Simulation summary

At the r2SCAN level, orthorhombic Ti4GeSi7 (space group I212121, no. 24) shows a states at the Fermi level of 0.36 per eV per atom.
At the r2SCAN+rVV10 level, monoclinic K2ScPaTe4 (space group P2/m, no. 10) shows a states at the Fermi level of 0.32 per eV per atom.
At the r2SCAN level, hexagonal CaNi6Ge4 (space group P-6m2, no. 187) shows a states at the Fermi level of 0.43 per eV per atom.
At the r2SCAN level, monoclinic NiPt6Cu (space group C2/m, no. 12) shows a states at the Fermi level of 1.08 per eV per atom.